{"compound": "In2AlBP4", "space_group": "Cm", "method": "PET-MAD-S 1.6+D3(BJ) (machine-learned potential)", "formation enthalpy [eV/atom]": -0.22}
{"compound": "CoCuSi2", "space_group": "Pmc21", "method": "r²SCAN", "remark": "doubtful: it includes the strain energy of another functional's geometry", "formation enthalpy [eV/atom]": -0.16}
{"compound": "ScAlO3", "space_group": "R3c", "method": "SevenNet-l3i5+D3(BJ) (machine-learned potential)", "formation enthalpy [eV/atom]": -3.33}
{"compound": "Ge3As4", "space_group": "P31c", "method": "SevenNet-l3i5 (machine-learned potential)", "formation enthalpy [eV/atom]": 0.08}
{"compound": "Sr2HfZrO6", "space_group": "I4/m", "method": "SevenNet-l3i5 (machine-learned potential)", "formation enthalpy [eV/atom]": -3.31}
{"compound": "Si3Ge2C3", "space_group": "Cmm2", "method": "PET-OMat-S (machine-learned potential)", "formation enthalpy [eV/atom]": 0.34}
{"compound": "AuGaTe2", "space_group": "R3m", "method": "MACE-MPA-0 (machine-learned potential)", "formation enthalpy [eV/atom]": -0.21}
{"compound": "NiNbO4", "space_group": "P2/c", "method": "PBEsol", "formation enthalpy [eV/atom]": -1.85}
{"compound": "Nb5VN6", "space_group": "P-6", "method": "MACE-MPA-0 (machine-learned potential)", "formation enthalpy [eV/atom]": -0.90}
{"compound": "ThFe3", "space_group": "R-3m", "method": "PET-OMat-S (machine-learned potential)", "formation enthalpy [eV/atom]": -0.03}
{"compound": "NbWSe3S", "space_group": "Cm", "method": "PBE+D3(BJ)", "formation enthalpy [eV/atom]": -0.78}
{"compound": "Pb3ZrHf2O9", "space_group": "Cm", "method": "r²SCAN", "remark": "doubtful: it includes the strain energy of another functional's geometry", "formation enthalpy [eV/atom]": -2.85}
{"compound": "Cs2AgInBr5Cl", "space_group": "I4mm", "method": "PBEsol", "formation enthalpy [eV/atom]": -1.32}
{"compound": "AlIn3As2Sb2", "space_group": "Fmm2", "method": "LDA", "formation enthalpy [eV/atom]": -0.16}
{"compound": "TiWCr2C2", "space_group": "P4mm", "method": "RPBE", "remark": "doubtful: it includes the strain energy of another functional's geometry", "formation enthalpy [eV/atom]": -0.29}
{"compound": "Si5C3SnGe", "space_group": "Cm", "method": "SCAN", "remark": "doubtful: it includes the strain energy of another functional's geometry", "formation enthalpy [eV/atom]": 0.26}